| Compound | Space group | Functional | Remark | Result |
|---|---|---|---|---|
| ordered Sn₀.₂₅Ge₀.₆₂₅Si₀.₁₂₅ | #156 | DFT-r2SCAN | - | lattice constant a 4.142 Å; c 13.69 Å; mass density 5.133 g/cm3; average nearest-neighbor distance ⟨dNN⟩ 2.507 Å |
| BiPb₂YO₆ | #225 | DFT-PBE | doubtful | directionally averaged hole effective mass (harmonic mean) 1.770 m₀ |